Simulation summary

ordered In0.6Al0.4As0.2Sb0.8 (space group R3m, no. 160) | HSE | computed band gap: 0.3 eV
CsKHgTe (space group F-43m, no. 216) | BLYP | computed band gap: 1.9 eV
Pb3Si4 (space group R-3m, no. 166), on the lattice of Sn3Si4 | r²SCAN | computed band gap: 0.0 eV
TlInSeCl6 (space group I-4), -2.4% uniaxial strain along [001] | GW (G0W0@r2SCAN) | computed band gap: 3.7 eV
ordered Mg0.5Hg0.5Te0.5Se0.5 (space group Pmm2, no. 25) | GGA-PBEsol | computed band gap: 0.4 eV
CaSc2Se4 (space group I422, no. 97) | GGA-PBEsol | computed band gap: 1.0 eV
mercurous bromide (space group I4/mmm, no. 139) | M06-SX | computed band gap: 3.4 eV
Lu2CrO6 (space group I-42m), +3% shear strain between [110] and [001] | GGA-PBEsol | computed band gap: 2.1 eV
stannite Cu2HgSiTe4 (space group I-42m), +1.6% uniaxial strain along [100] | evGW0@r2SCAN | computed band gap: 0.4 eV
MgZn5SSe5 (space group Cm, no. 8) | HSE | computed band gap: 2.1 eV
NbAu4 (space group I4/m, no. 87) | HISS | computed band gap: 0.0 eV
silicon (space group Cmcm, no. 63) | HSE | computed band gap: 0.0 eV [experiment: Si (adamantine, Fd-3m): band gap 1.12 eV (300 K)]
Si2Ge3C (space group Imm2, no. 44), +0.5% biaxial strain in the (001) plane | HSE (remark: doubtful) | computed band gap: 0.3 eV
CdNiSnSe4 (space group I-4) | r2SCAN+rVV10 (remark: not the ground state; doubtful: the run may have ended in a false, metastable or unconverged electronic or spin state) | computed band gap: 0.0 eV
Ta2BP (space group P63/mmc, no. 194) | r²SCAN | computed band gap: 0.0 eV
Pd2Sn3 (space group P-3m1, no. 164) | WC | computed band gap: 0.0 eV
LaYCu2O4 (space group P-3m1, no. 164), 1 + 1 superlattice | DD-RSH-CAM | computed band gap: 4.8 eV
lutetium tantalate (space group Cmc21, no. 36), on the lattice of LaTaO4 | GGA-PBEsol | computed band gap: 3.4 eV
CaCuTeF (space group P4/nmm, no. 129) | LAK | computed band gap: 2.2 eV
ordered Mg0.4Zn0.6S0.6Te0.4 (space group R3m, no. 160), -1% uniaxial strain along [1-100] | GGA-PBEsol | computed band gap: 0.6 eV
AgInSiS4 (space group I-4, no. 82), on the lattice of AgInSiSe4 | DD-r2SCANH | computed band gap: 3.2 eV
strontium orthosilicate (space group I4/mmm, no. 139) | LDA (VWN) | computed band gap: 4.0 eV
B4CO4 (space group I-4, no. 82) | GGA-PBEsol | computed band gap: 5.3 eV
TiCrRu2Ir4 (space group P4/mmm) | PBEsol+SOC | computed band gap: 0.0 eV
La2NiO2 (space group I4/mmm, no. 139) | HSE | computed band gap: 0.2 eV
ordered In0.5Al0.5N (space group P3m1, no. 156), at 2.5 GPa | HSE | computed band gap: 2.2 eV [experiment: In0.5Al0.5N (alloy, wurtzite, P63mc): optical gap 2.56 eV (film, sputtered on sapphire, degenerate n-type 10^20-10^21 cm-3, Burstein-Moss shifted)]
D022 niobium trialuminide | r²SCAN | computed band gap: 0.0 eV [experiment: NbAl3 (phase not stated): band gap 0 eV (metallic, no gap)]
GaAl3N2As2 (space group P3m1), on the lattice of GaAl3N2P2 | DFT-LDA | computed band gap: 0.0 eV
ZrNi2Al (space group P63/mmc, no. 194) | vdW-DF3-opt1 | computed band gap: 0.0 eV [experiment: ZrNi2Al (Heusler, Fm-3m): band gap 0 eV (a metal, no gap)]
AcBr2I (space group Cmcm, no. 63) | PBE0-1/3 | computed band gap: 5.0 eV
LiCaAs (space group P4/nmm) | HSE | computed band gap: 1.8 eV
scandium tantalate (space group C2/m, no. 12) | DSH | computed band gap: 6.7 eV